{"compound": "HfTiNb3", "space_group": "Cmcm", "method": "r2SCAN meta-GGA", "density of states at the Fermi level with spin-orbit coupling [per eV per atom]": 1.51, "cohesive energy per atom with spin-orbit coupling (SOC) [eV atom⁻¹]": 5.85}
{"compound": "La5CoSn", "space_group": "P4/mmm", "method": "r2SCAN meta-GGA", "density of states at the Fermi level with spin-orbit coupling [per eV per atom]": 0.89}
{"compound": "Mg2Pd2Bi", "space_group": "P4/mbm", "method": "r2SCAN meta-GGA", "density of states at the Fermi level with spin-orbit coupling [per eV per atom]": 0.42}
{"compound": "Fe4Pd7Pt", "space_group": "P-1", "method": "r2SCAN meta-GGA", "density of states at the Fermi level with spin-orbit coupling [per eV per atom]": 0.69}
{"compound": "Pt2Cu5B", "space_group": "Pbam", "method": "r2SCAN meta-GGA", "density of states at the Fermi level with spin-orbit coupling [per eV per atom]": 0.32, "cohesive energy per atom with spin-orbit coupling (SOC) [eV atom⁻¹]": 4.56}
{"compound": "SrPt2CuAl", "space_group": "I-4m2", "method": "r2SCAN meta-GGA", "density of states at the Fermi level with spin-orbit coupling [per eV per atom]": 0.43}
{"compound": "WNi2Rh", "space_group": "I-4m2", "method": "r2SCAN meta-GGA", "density of states at the Fermi level with spin-orbit coupling [per eV per atom]": 0.61, "cohesive energy per atom with spin-orbit coupling (SOC) [eV atom⁻¹]": 5.62}
{"compound": "HfRuSi", "space_group": "Ima2", "method": "r2SCAN meta-GGA", "density of states at the Fermi level with spin-orbit coupling [per eV per atom]": 0.32, "cohesive energy per atom with spin-orbit coupling (SOC) [eV atom⁻¹]": 6.59}
{"compound": "Pa2S3", "space_group": "Pnma", "method": "r2SCAN meta-GGA", "density of states at the Fermi level with spin-orbit coupling [per eV per atom]": 0.87}
{"compound": "W2CuAl5", "space_group": "P4/mmm", "method": "r2SCAN meta-GGA", "density of states at the Fermi level with spin-orbit coupling [per eV per atom]": 0.09, "cohesive energy per atom with spin-orbit coupling (SOC) [eV atom⁻¹]": 4.79}
{"compound": "La5AgPb3", "space_group": "P63/mcm", "method": "r2SCAN meta-GGA", "density of states at the Fermi level with spin-orbit coupling [per eV per atom]": 0.53}
{"compound": "NaCdBi", "space_group": "P6_3mc", "method": "r2SCAN+rVV10", "density of states at the Fermi level with spin-orbit coupling [per eV per atom]": 0.03}
{"compound": "RhAuBi4", "space_group": "P4/mmm", "method": "r2SCAN+rVV10", "density of states at the Fermi level with spin-orbit coupling [per eV per atom]": 0.35}
{"compound": "Mn2Co4GaSn", "space_group": "R-3m", "method": "r2SCAN meta-GGA", "density of states at the Fermi level with spin-orbit coupling [per eV per atom]": 0.54}
{"compound": "La5GaTe4", "space_group": "I4/m", "method": "r2SCAN+rVV10", "density of states at the Fermi level with spin-orbit coupling [per eV per atom]": 0.44}
{"compound": "Ca3Pt4Zn4", "space_group": "Immm", "method": "r2SCAN meta-GGA", "density of states at the Fermi level with spin-orbit coupling [per eV per atom]": 0.38, "cohesive energy per atom with spin-orbit coupling (SOC) [eV atom⁻¹]": 3.74}
{"compound": "ScNiAu2", "space_group": "I-4m2", "method": "r2SCAN meta-GGA", "density of states at the Fermi level with spin-orbit coupling [per eV per atom]": 0.33}
{"compound": "Zr2VPt", "space_group": "P4/mmm", "method": "r2SCAN meta-GGA", "density of states at the Fermi level with spin-orbit coupling [per eV per atom]": 0.79, "cohesive energy per atom with spin-orbit coupling (SOC) [eV atom⁻¹]": 5.80}
{"compound": "Ni3Pt2Al4", "space_group": "C2/m", "method": "r2SCAN meta-GGA", "density of states at the Fermi level with spin-orbit coupling [per eV per atom]": 0.30, "cohesive energy per atom with spin-orbit coupling (SOC) [eV atom⁻¹]": 5.00}
{"compound": "La2Pt3AgSi4", "space_group": "P-4m2", "method": "r2SCAN meta-GGA", "density of states at the Fermi level with spin-orbit coupling [per eV per atom]": 0.42}
{"compound": "Pd3PtBi4", "space_group": "Cm", "method": "r2SCAN meta-GGA", "density of states at the Fermi level with spin-orbit coupling [per eV per atom]": 0.47}
{"compound": "HfRhPtAl", "space_group": "I-4m2", "method": "r2SCAN meta-GGA", "density of states at the Fermi level with spin-orbit coupling [per eV per atom]": 0.15, "cohesive energy per atom with spin-orbit coupling (SOC) [eV atom⁻¹]": 6.08}
{"compound": "Nb2V2W3", "space_group": "C2/m", "method": "r2SCAN meta-GGA", "density of states at the Fermi level with spin-orbit coupling [per eV per atom]": 0.78, "cohesive energy per atom with spin-orbit coupling (SOC) [eV atom⁻¹]": 6.40}
{"compound": "Cr2MnIrN", "space_group": "Pmm2", "method": "r2SCAN meta-GGA", "density of states at the Fermi level with spin-orbit coupling [per eV per atom]": 0.79, "cohesive energy per atom with spin-orbit coupling (SOC) [eV atom⁻¹]": 4.68}
{"compound": "Au6InGa2", "space_group": "C2/c", "method": "r2SCAN meta-GGA", "density of states at the Fermi level with spin-orbit coupling [per eV per atom]": 0.27}
{"compound": "Tl3CeRh2S6", "space_group": "C2/m", "method": "r2SCAN meta-GGA", "density of states at the Fermi level with spin-orbit coupling [per eV per atom]": 0.28}
{"compound": "LaAu6Al3", "space_group": "P1", "method": "r2SCAN meta-GGA", "density of states at the Fermi level with spin-orbit coupling [per eV per atom]": 0.31}
{"compound": "MgPt6Cu", "space_group": "Fm-3m", "method": "r2SCAN meta-GGA", "density of states at the Fermi level with spin-orbit coupling [per eV per atom]": 0.78, "cohesive energy per atom with spin-orbit coupling (SOC) [eV atom⁻¹]": 4.91}
{"compound": "Mn2CoAu", "space_group": "P4/mmm", "method": "r2SCAN meta-GGA", "density of states at the Fermi level with spin-orbit coupling [per eV per atom]": 0.31}
{"compound": "Hf4CoRh3", "space_group": "I4/mmm", "method": "r2SCAN meta-GGA", "density of states at the Fermi level with spin-orbit coupling [per eV per atom]": 0.73, "cohesive energy per atom with spin-orbit coupling (SOC) [eV atom⁻¹]": 6.33}
{"compound": "Co3RhPt4", "space_group": "Pmma", "method": "r2SCAN meta-GGA", "density of states at the Fermi level with spin-orbit coupling [per eV per atom]": 0.81, "cohesive energy per atom with spin-orbit coupling (SOC) [eV atom⁻¹]": 5.06}
{"compound": "Hf11Co4Al9", "space_group": "Cmmm", "method": "r2SCAN meta-GGA", "density of states at the Fermi level with spin-orbit coupling [per eV per atom]": 0.40, "cohesive energy per atom with spin-orbit coupling (SOC) [eV atom⁻¹]": 5.34}